Q: What does PBEsol+D3(BJ) give for the (11-20) surface of InAl4P4As (R3m) (4.0 Å film)?
A: The electron affinity is 3.63 eV.

Q: What does DFT-PBEsol give for the (11-20) surface of rhombohedral KO3I (R3m) (6.2 Å film)?
A: The electron affinity is 2.96 eV.

Q: What does HSEsol give for an alpha-RuP$_4$(010) slab (9.3 Å slab)?
A: The electron affinity is 4.62 eV.

Task: estimate the DFT (r2SCAN) result for the (11-20) surface of Cd4ZnO5 (R3m) (7.0 Å film).
Answer: electron affinity 4.82 eV

Q: What does hybrid DFT (HSE06) give for a monoclinic K$_2$IrO$_4$(001) slab (C2/m) (5.8 Å slab)?
A: The electron affinity is 2.71 eV.

Q: What does r²SCAN+rVV10 give for a monoclinic RbMgMnCl$_6$(100) slab (C2) (9.8 Å slab)?
A: The electron affinity is 6.37 eV.

Q: What does HISS give for an orthorhombic Cs$_2$SnBrI$_3$(100) slab (Immm) (14.4 Å slab)?
A: The electron affinity is 3.13 eV.

Task: estimate the optB86b-vdW result for a monoclinic Mg$_6$SSe$_5$(010) slab (C2/m) (5.7 Å slab).
Answer: electron affinity 4.52 eV

Task: estimate the DFT (LDA) result for a rhombohedral NaYSSe(11$\bar{2}$0) slab (R3m) (4.0 Å slab).
Answer: electron affinity 2.82 eV

Task: estimate the hybrid DFT (HSE06) result for an orthorhombic SrSbO$_2$Cl(100) slab (Cmcm) (5.6 Å slab).
Answer: electron affinity 3.65 eV

Q: What does SOGGA give for a monoclinic BaWO$_4$(001) slab (P2$_1$/m) (7.3 Å slab) (remark: doubtful: the result may owe much to the strain of another method's geometry)?
A: The electron affinity is 3.20 eV.

Task: estimate the SCAN result for an orthorhombic PbSn$_2$Te$_3$(010) slab (Immm) (6.3 Å slab).
Answer: electron affinity 3.39 eV

Task: estimate the HSE06+D3(BJ) result for a free-standing 2D crystal of 3R-WS$_2$ (R3m) (1 ML).
Answer: electron affinity 3.77 eV

Task: estimate the r²SCAN+rVV10 result for a monoclinic ordered In$_{0.5}$GaAl$_{0.5}$O$_3$(001) slab (C2/c) (5.2 Å slab).
Answer: electron affinity 4.94 eV

Q: What does r²SCAN+SOC give for the (11-20) surface of Ga3NPSb (P3m1) (3.7 Å film)?
A: The electron affinity is 3.49 eV.

Task: estimate the DFT-PBEsol result for a trigonal CsYCdBr$_6$(11$\bar{2}$0) slab (P312) (10.7 Å slab).
Answer: electron affinity 3.59 eV

Q: What does hybrid DFT (HSE06) give for a tetragonal BaSrCa$_2$Sb$_2$O(100) slab (I4mm) (9.6 Å slab)?
A: The electron affinity is 2.06 eV.

Task: estimate the DFT-PBEsol result for a monoclinic IrSbAs(100) slab (P2$_1$/c) (11.6 Å slab).
Answer: electron affinity 4.74 eV

Q: What does DFT (LDA) give for the (010) surface of NaLiTe (Pnma) (4.6 Å film)?
A: The electron affinity is 2.50 eV.

Task: estimate the hybrid DFT (HSE06) result for a rhombohedral Hf$_3$N$_4$(11$\bar{2}$0) slab (R$\bar{3}$m) (6.8 Å slab).
Answer: electron affinity 2.07 eV

Q: What does DFT (r2SCAN) give for an orthorhombic ordered Si$_{0.5}$Ge$_{0.25}$Sn$_{0.25}$(010) slab (Fmm2) (H-terminated 14.5 Å slab)?
A: The electron affinity is 3.81 eV.

Q: What does r²SCAN+rVV10 give for a rhombohedral KScSe$_2$(11$\bar{2}$0) slab (R$\bar{3}$m) (7.9 Å slab)?
A: The electron affinity is 2.72 eV.

Task: estimate the DFT-PBEsol result for a tetragonal AlZrTaO$_6$(100) slab (P4$_2$nm) (9.3 Å slab).
Answer: electron affinity 4.63 eV

Q: What does DFT (r2SCAN) give for the (11-20) surface of CsTiO6I (P312) (7.8 Å film)?
A: The electron affinity is 5.27 eV.